Simulation summary

## free-standing (001) slab of tetragonal (P42/nmc) Hf0.5Zr0.5O2 with 6 cation layers, Miller indices referred to a 3.6 × 3.6 × 5.2 Å cell, alternating Hf and Zr planes, 1 O each replaced by 2 Cl per surface per 26 Å² cell
HSE06 on r2SCAN+rVV10 geometries results
remark: not checked against measurements; it may have no barrier to the lower form; only metastable; the k-mesh can miss a band edge
theoretical band gap (counting any surface states): 4.46 eV